Crystal  Symmetry  System  Functional  Result  measured
Ge₇Si₃C₆  Cm, #8  -  DFT (r2SCAN)  electronic DOS in a window of about ±0.4 eV centered on the Fermi energy 0.061 states/eV per atom  -
AgTi₂  I4/mmm, #139  -  DFT (PBEsol)  electronic DOS in a window of about ±0.4 eV centered on the Fermi energy 0.817 states/eV per atom  -
BaPt4Ge12  Im-3  Al substituting for Ge, 8.33% Al  DFT (r2SCAN)  electronic DOS in a window of about ±0.4 eV centered on the Fermi energy 0.433 states/eV per atom  -
Ga₆AuRu₅  Immm, #71  neutral ruthenium vacancy defect (VRu) (site 1 of 3), supercell of 24 atoms  r2SCAN+SOC  electronic DOS in a window of about ±0.4 eV centered on the Fermi energy 0.412 states/eV per atom  -
AlCuNiZr  P6̄m2, #187  sodium at the zirconium position (NaZr) (8-fold site), site fraction 1/8  r2SCAN+SOC  electronic DOS in a window of about ±0.4 eV centered on the Fermi energy 0.518 states/eV per atom  -
MnSn2  I4/mcm  -  DFT (r2SCAN)  electronic DOS in a window of about ±0.4 eV centered on the Fermi energy 0.479 states/eV per atom; spin polarization near the Fermi level -18.06 %; max. atomic spin moment ms 2.789 Bohr magnetons  ordered moment = 2.33 μB (tetragonal, for Mn, 4.2 K)
CaIrO3  Pnma  -  DFT (r2SCAN)  electronic DOS in a window of about ±0.4 eV centered on the Fermi energy 0.577 states/eV per atom  -
Sn₄CuPd  Fmmm, #69  neutral palladium vacancy defect (VPd), supercell of 24 atoms  HISS  electronic DOS in a window of about ±0.4 eV centered on the Fermi energy 0.343 states/eV per atom  -
Ni₉Nb₂La  C2/m, #12  -  vdW-DF  electronic DOS in a window of about ±0.4 eV centered on the Fermi energy 1.133 states/eV per atom  -
Rh8Pd  I4/mmm  -  hybrid DFT (HSE06)  electronic DOS in a window of about ±0.4 eV centered on the Fermi energy 1.025 states/eV per atom  -
Y₅LaAs₅P  Cm, #8  -  DFT (PBEsol)  electronic DOS in a window of about ±0.4 eV centered on the Fermi energy 0.141 states/eV per atom; mixing enthalpy with respect to C2/m LaY₅As₆ and C2/m LaY₅P₆ 1.653 meV per atom  -
YHf2N3  Immm  neutral Hf-on-Y antisite, 30-atom cell  r2SCAN+rVV10+SOC  electronic DOS in a window of about ±0.4 eV centered on the Fermi energy 0.265 states/eV per atom  -
Co₃Ta₂Si  P6₃/mmc, #194  -  HISS  electronic DOS in a window of about ±0.4 eV centered on the Fermi energy 0.501 states/eV per atom  -
Pt₁₄HfMg  P4/mmm, #123  -  BLYP  electronic DOS in a window of about ±0.4 eV centered on the Fermi energy 1.073 states/eV per atom  -
AlZnTi₃  C2/c, #15  indium at the aluminum position (InAl), site fraction 1/6  DFT (r2SCAN)  electronic DOS in a window of about ±0.4 eV centered on the Fermi energy 0.871 states/eV per atom  -
Al₈Fe₄Hf  I4/mmm, #139  manganese at the iron position (MnFe), 25% Mn doping  DFT (r2SCAN)  electronic DOS in a window of about ±0.4 eV centered on the Fermi energy 0.460 states/eV per atom; spin polarization near the Fermi level -29.18 %; total spin moment ms of the cell 6.76 Bohr magnetons; max. atomic spin moment ms 2.482 Bohr magnetons  -
Sc₆P₂S₃O  P1̄, #2  antimony at the phosphorus position (SbP), site fraction 1/6  DFT (LDA)  electronic DOS in a window of about ±0.4 eV centered on the Fermi energy 0.417 states/eV per atom  -
Sn₂CuAu  R3̄, #148  iron at the copper position (FeCu) (next to 1 Au, 1 Cu and 6 Sn), site fraction 1/6  DFT (PBEsol)  electronic DOS in a window of about ±0.4 eV centered on the Fermi energy 0.430 states/eV per atom; spin polarization near the Fermi level -18.07 %; total spin moment ms of the cell 1.361 Bohr magnetons; max. atomic spin moment ms 1.520 Bohr magnetons  -
Al₁₆RhNi₁₅  Fm3̄m, #225  -  DFT (r2SCAN)  electronic DOS in a window of about ±0.4 eV centered on the Fermi energy 0.424 states/eV per atom  -
Al₈AsP₃Sb₄  R3̄m, #166  -  hybrid DFT (HSE06)  electronic DOS in a window of about ±0.4 eV centered on the Fermi energy 0.300 states/eV per atom  -
monoclinic V₆C₅  C2/m, #12  neutral carbon vacancy defect (Va_C) (site 3 of 3), supercell of 33 atoms  DFT (PBEsol)  electronic DOS in a window of about ±0.4 eV centered on the Fermi energy 0.530 states/eV per atom  -
Zr3N2  C2/m  -  HSE12  electronic DOS in a window of about ±0.4 eV centered on the Fermi energy 0.288 states/eV per atom  -
Pd₅Ti₃  P4/mmm, #123  beryllium at the palladium position (BePd) (next to 2 Pd and 8 Ti), 20% Be doping  DFT (r2SCAN)  electronic DOS in a window of about ±0.4 eV centered on the Fermi energy 0.503 states/eV per atom  -
Ga4Al4N7As  Cm  B substituting for Al (site 1 of 4), 1 in 8  optB88-vdW  electronic DOS in a window of about ±0.4 eV centered on the Fermi energy 0.038 states/eV per atom  -
Hf2CSb  P63/mmc  neutral Hf vacancy, 32-atom cell  SCAN  electronic DOS in a window of about ±0.4 eV centered on the Fermi energy 0.427 states/eV per atom  -
Ga₃B₁₅P₁₆O₂  Cm, #8  middle pair  BEEF-vdW  electronic DOS in a window of about ±0.4 eV centered on the Fermi energy 0.018 states/eV per atom  -
Au₃Nb₁₃  Pmmm, #47  -  DFT (PBEsol)  electronic DOS in a window of about ±0.4 eV centered on the Fermi energy 1.068 states/eV per atom  -
IrRu₂Hf₃  P4/mmm, #123  neutral antisite ruthenium on the iridium sublattice (RuIr), supercell of 24 atoms  DFT (PBEsol)  electronic DOS in a window of about ±0.4 eV centered on the Fermi energy 0.521 states/eV per atom  -
Cu3Au-type Pt₃Ti  -  -  DFT (r2SCAN)  electronic DOS in a window of about ±0.4 eV centered on the Fermi energy 0.672 states/eV per atom  -
Cu₃GeTe₄  I4̄2m, #121  neutral copper vacancy defect (VCu) (site 1 of 2), supercell of 32 atoms  DFT (r2SCAN)  electronic DOS in a window of about ±0.4 eV centered on the Fermi energy 0.487 states/eV per atom  -
InMg₇  C2/m, #12  neutral antisite indium on the magnesium sublattice (InMg) (next to 2 In and 10 Mg), supercell of 32 atoms  r2SCAN+SOC  electronic DOS in a window of about ±0.4 eV centered on the Fermi energy 0.383 states/eV per atom  -
Mo₃TaSe₆Te₂  P3m1, #156  vanadium at the molybdenum position (site 2 of 3), site fraction 1/9  r2SCAN+rVV10  electronic DOS in a window of about ±0.4 eV centered on the Fermi energy 0.318 states/eV per atom; spin polarization near the Fermi level -0.62 %; total spin moment ms of the cell 2.254 Bohr magnetons; max. atomic spin moment ms 0.376 Bohr magnetons  -